DFT results

With HSE06+BSE, we obtain for C6H11NS5 in P1, No. 1 a binding energy of the lowest direct exciton of 2.171 eV.